First-principles data

adsorbed SiH₄ + adsorbed Br → adsorbed SiH₃ + adsorbed HBr on Si-terminated TaSi₂(10-12) by RPBE//rev-vdW-DF2 (remark: not checked against measurements) -> reaction energy (each species adsorbed separately) 0.88 eV
Ta(NMe2)5 adsorbed on amorphous InGaZnO4 with 6.9 OH per nm², not dissociated, surface concentration 0.86E14 cm-2 by r2SCAN+rVV10 (remark: one small patch, and a learned potential made the glass; the surface is metastable, as it has a lower form; at best metastable, as a reacted form is lower in r2SCAN+rVV10) -> deformation energy of the surface 1.53 eV, deformation energy of the adsorbate 1.68 eV, interaction energy of the deformed adsorbate and surface -5.08 eV, nonlocal dispersion term of the adsorption energy -1.03 eV
O vacancy near the amorphous Al₂O₃/amorphous InGa₃Zn₂O₈ interface, 1.7 Å into the amorphous InGa3Zn2O8 from interface 2, total charge +1, reaction: H in the O vacancy → the vacancy + H on a nearby anion by r2SCAN + harmonic transition-state theory (remark: one path at one site in one model; an end point may not be fully relaxed; the path dips below its end; only H's modes are counted; no tunnelling; not checked against measurements) -> kinetic isotope effect on the reverse rate, hydrogen over deuterium (at 125 °C) 4.4, kinetic isotope effect on the reverse rate, hydrogen over deuterium (at 400 °C) 2.5
gas-phase reaction BBr3(NH3) → BBr3 + NH3 by a collision-limit estimate on CCSD(T)//PBE0-D3(BJ) (remark: not checked against measurements) -> log10 of an upper bound on the high-pressure rate constant in s⁻¹ (200 °C) 5.6, log10 of an upper bound on the high-pressure rate constant in s⁻¹ (300 °C) 7.7, log10 of an upper bound on the high-pressure rate constant in s⁻¹ (400 °C) 9.2
fcc Cu asymmetric 52.2° Σ75 GB (3 -4 0)/(2 -11 10) with O segregation, putative ground state, 4.17 solutes/nm² by r²SCAN (remark: the solute changed the boundary's structure) -> shortest O-Cu distance 1.90 Å, mean Bader charge of the O solute atoms -1.11 e, mean Voronoi volume of the O solute atoms 10.1 Å³
co-substituted orthorhombic HfO₂ (space group Pbcn, No. 60) with cation-site occupancies of 6.25% Gd and 3.12% Ce and 1.56% of the O sublattice unoccupied to balance the charge, fully relaxed Hf₂₉Gd₂CeO₆₃ supercell, one special quasi-random structure by GGA-PBEsol (remark: not checked against measurements) -> shortest edge of the pseudocubic cell 4.980 Å, middle edge of the pseudocubic cell 5.217 Å, longest edge of the pseudocubic cell 5.666 Å
Mo(110) + 3.6 Cl nm⁻² (terrace), etch step *MoOCl2 + *Cl → MoOCl3(g) (the Mo is an adatom, and takes Cl from the terrace), periodic surface cell, 1.12 nm² in area by RPBE//r2SCAN+rVV10 (remark: not checked against measurements; the open-shell product is less sure) -> reaction energy (to the separated products) 3.39 eV
gas-phase dissociation GaCl(OMe) → Ga(OMe) + Cl by PBE0-D3(BJ)//ωB97X-D3(BJ) (remark: not checked against measurements) -> bond dissociation energy at 0 K 2.22 eV
a-Al₂O₃ with an OH site density of 7.2 sites/nm², full inhibitor layer of pyrrole (bound by pyrrole + OH* → C4H4N* + H2O), 1.11 nm² supercell, coverage of 2.7 molecules/nm² by r2SCAN+rVV10 (remark: one patch of a glass that a learned potential made; sensitive to the site; the slab has a lower form; this layer may not form) -> highest occupied level of the slab (relative to vacuum) -5.52 eV, lowest unoccupied level of the slab (relative to vacuum) -2.77 eV
gaseous HfF2Cl, name: chlorodifluorohafnium by CCSD(T)//ωB97X-D3(BJ) (remark: not checked against measurements) -> vertical ionization energy 8.22 eV, adiabatic ionization energy 7.96 eV, vertical electron affinity 1.34 eV, adiabatic electron affinity 1.38 eV, anion vertical detachment energy 1.47 eV
Ga₂O₃ in the amorphous state, Ga atom (neighbours O at 1.86, 1.87, 1.88 and 1.89 Å; nearest metal Ga at 3.12 Å; 2.38 Å from the defect) at interstitial H (charge 0; as unbonded H; nearest metals Ga at 2.4 Å, Ga at 2.7 Å, Ga at 2.8 Å, Ga at 2.9 Å and Ga at 3.0 Å) by LAK on r2SCAN geometries (remark: a learned potential made the glass; the isotropic part lacks core polarization; this form is never the stable one in HSE06) -> isotropic ⁶⁹Ga hyperfine coupling -57.1 MHz, principal ⁶⁹Ga hyperfine value (smallest in size) -52.6 MHz, principal ⁶⁹Ga hyperfine value (middle in size) -59.0 MHz, principal ⁶⁹Ga hyperfine value (largest in size) -59.7 MHz
otherwise H-terminated 4H-SiC(000-1) with bilayer steps, reaction SiH3CH3(g) → SiH2CH3* + H* (dissociative adsorption; SiH2CH3 goes to the C atom and H to the Si atom) at an atom of a step's edge and a top atom bonded to it (bare Si and bare C), slab model with a 2.62 nm² lateral cell by r2SCAN+rVV10 -> zero-point correction to the activation barrier (from the adsorbed state) 0.01 eV, zero-point correction to the transition-state energy (relative to the separated reactants) 0.05 eV, zero-point correction to the adsorption energy before reaction 0.04 eV, zero-point correction to the reaction energy (from the separated reactants to the product) 0.10 eV
layered hexagonal (held flat) GaN with Lu on 8.33% of the cation sites, clamped to the wurtzite phase's (0001) plane at -3% biaxial strain, one quasi-random Ga44Lu4N48 cell by r²SCAN (remark: not checked against measurements) -> energy relative to the wurtzite film 608.2 meV per formula unit
alpha-trisilicon tetranitride, K_Si center, Wyckoff position 6c, coordinated by 4 N at an average distance of 1.74 Å by r2SCAN with HSE06 band edges (remark: such peaks were too low in GaN) -> emission peak if radiative (hole capture at charge -2) 1.17 eV
two-atom system of uncharged Zn and Lu in free space, lowest-lying state found, measured from the free-atom dissociation limit by scalar-relativistic MP2 (remark: not checked against measurements) -> interaction energy (2.8 Å apart) -0.167 eV
Ba2Pd (Pnma), r2SCAN structure, axes b < a < c by GGA-PBEsol -> mean Fermi velocity 3.04 ×10⁵ m/s
amorphous SiO2 with 4.1 OH per nm², reaction O-H* + MoO2Cl2 → O-MoO2Cl* + HCl at a full inhibitor layer of acetic acid (bound by AcOH + OH* → C2H3O2* + H2O; 3.4 per nm²), less one molecule per cell,, 1.45 nm² cell, gas at 10 Pa by transition-state theory on rev-vdW-DF2//r2SCAN+rVV10 (remark: not checked against measurements; an unconfirmed saddle; one patch of a glass that a learned potential made; the slab has a lower form; with estimated vibrations) -> Arrhenius activation energy of the reaction from the adsorbed state (400 °C) 0.74 eV, log10 of the rate constant of the reaction from the adsorbed state in s⁻¹ (400 °C) 7.7, log10 of the reverse rate constant in s⁻¹ (400 °C) 10.7, log10 of the reaction probability per collision (400 °C) -5.2
aluminium (Fm-3m), Ru_Al-H_i pair, 108-atom host supercell by PBEsol on rescaled r2SCAN geometries (remark: not checked against measurements; takes r2SCAN's k-mesh correction, which is too large for this functional; only an order of magnitude, with no vibrational entropy) -> log10 of the equilibrium pairing constant (the pairs' concentration over the product of the lone atoms', all per host atom, in dilute solution at 100 °C) 1.9, log10 of the equilibrium pairing constant (the pairs' concentration over the product of the lone atoms', all per host atom, in dilute solution at 400 °C) 1.6
interstitial H in amorphous In-Zn oxide (In:Zn = 1:5), 24 sampled sites that can trap electrons, Fermi level at the conduction band minimum by r²SCAN (remark: a learned potential made the glass) -> share of sites whose stable charge is +1 100 %
clean W(110), surface W atom (bonded to 10 W, and to Cl of the adsorbate; level with the adsorbate-free surface's top heavy atom; one of 2 alike) beside reacted AlMe2Cl (split into C2H6Al (on W) and Cl (on W)), adsorbate coverage of 0.88 per nm² by RPBE ΔSCF on r2SCAN+rVV10 geometries (remark: its lab check passed, but had no case like this; other products may be lower) -> core-level W 4f7/2 binding energy (from the Fermi level, calibrated to one measured line) 31.25 eV, core-level W 4f7/2 binding-energy shift (relative to the substrate's own line) -0.14 eV
clean Ir(111), Cl atom (bonded to 3 Ir of the surface) of reacted GaCl3 (split into Cl2Ga (on Ir) and Cl (on Ir)), adsorbate coverage of 0.98 per nm² by r2SCAN+rVV10 (remark: other products may be lower) -> shortest bond length Cl-Ir (to the surface) 2.47 Å, longest bond length Cl-Ir (to the surface) 2.49 Å, height above the adsorbate-free surface's top heavy atom 1.9 Å
amorphous Ga-Zn oxide (Ga:Zn = 2:1), O atom (neighbours Ga at 1.86 Å (which has 4 O), Ga at 1.93 Å (5 O), Ga at 1.99 Å (4 O); 2.18 Å from the defect) at an O vacancy holding one H (charge -1; as H on metal; the missing O was bonded to 3 Ga; nearest metals Ga at 1.9 Å, Ga at 1.9 Å, Ga at 2.3 Å, Zn at 3.2 Å and Ga at 3.3 Å) by LAK ΔSCF on r2SCAN geometries (remark: not checked against measurements; a learned potential made the glass; metals trap two of the electrons, and in HSE06 such forms are almost never as stable as charge +1; without the cell's charged background, about 0.2 eV higher per unit of positive charge) -> core-level O 1s binding-energy shift (relative to its element's mean in the defect-free film) 0.62 eV
one Li atom on free-standing monolayer h-BN with a single B vacancy, at 6% biaxial tension, at the transition state for passing through by r2SCAN+rVV10 -> distance from the sheet's mid-plane 0.00 Å, Bader charge of Li 0.88 e, Hirshfeld moment of Li 0.07 μB, net spin moment 2 μB, shortest Li-N distance 1.86 Å, deformation energy of the sheet 0.16 eV
H-covered Si(001)-2×1, strained by +3.0% in its plane, reaction BH3(g) + H* → BH2* + H2(g) (exchange with a surface group; the two bonds swap partners) at a surface Si atom, 2.51 nm² cell by r2SCAN+rVV10 (remark: the saddle covers only a later part of the step) -> B-Si distance at the transition state (a bond that the reaction forms) 1.97 Å, H-H distance at the transition state (a bond that the reaction forms) 0.75 Å, B-H distance at the transition state (a bond that the reaction breaks) 2.42 Å, Si-H distance at the transition state (a bond that the reaction breaks) 3.19 Å, lower bound on the transition state's imaginary frequency 78 cm-1